First-principles data

GGA-PBE run on RuNiGe2 (P4/mmm), (110) surface, 4.3 Å film finished: work function φ = 4.8 eV
r²SCAN run on Mn2Sb (manganese antimonide) (P4/nmm, #129), (100) facet, 7.7 Å slab (remark: not the ground state; doubtful: the cells may differ in a second way, such as a distortion that only some of them made, so their differences needn't come from the stated change) finished: work function φ = 4.3 eV
GGA-PBEsol run on ordered NiGe0.5Si0.5 (010) (Pmc21, #26), 5.6 Å slab finished: work function φ = 4.5 eV
GGA-PBE run on SrHfRu2Ge2 (strontium hafnium ruthenium germanide) (Pmn21, #31), (100) facet, 6.6 Å slab finished: work function φ = 3.3 eV
GGA-PBE run on HfAl intermetallic (P-6m2, #187), (11-20) facet, 10.7 Å slab finished: work function φ = 3.3 eV
r²SCAN run on hcp Ag (0001) (P63/mmc, #194), 4.7 Å slab (remark: doubtful: the k-mesh, or the interpolation on it, may be too coarse) finished: work function φ = 4.5 eV [measured: Ag (Fm-3m): work function 4.26 eV (flagged relatively uncertain, photoemission)]
GGA-PBE run on TaAs (I41md), (100) surface, 6.8 Å film finished: work function φ = 4.8 eV
GGA-PBE run on CoNiGeSi (Pmn21), (010) surface, 16.0 Å film finished: work function φ = 4.7 eV
PW91 run on SnBiSbTe4, As substituting for Te (next to 3 Bi and 3 Sn) in a sheet, 1 in 16 (remark: doubtful) finished: work function φ = 4.9 eV
GGA-PBEsol run on TaWS4 (tantalum tungsten sulfide), nanosheet finished: work function φ = 5.9 eV
vdW-DF-cx run on B1 ScP (001), 5.3 Å slab finished: work function φ = 4.0 eV
LDA run on ordered Zr0.5Ti0.5Si (100) (Pmn21, #31), 3.7 Å slab finished: work function φ = 4.3 eV
GGA-PBE run on B1 TiC (110), 15.3 Å slab finished: work function φ = 3.9 eV [measured: work function 3.7 eV ((110) face)]
r²SCAN run on IrPtSi2 (iridium platinum silicide), (100)-oriented slab, slab thickness of about 7 Å, indexed in the ordered cell, Ir atoms nearest the surface replaced with Ni finished: work function φ = 4.8 eV
GGA-PBE run on HfSnO4 (Cmmm), (100) surface, 3.4 Å film finished: work function φ = 6.1 eV
GGA-PBE run on ZrTiSi4 (Amm2), (010) surface, 5.4 Å film finished: work function φ = 4.4 eV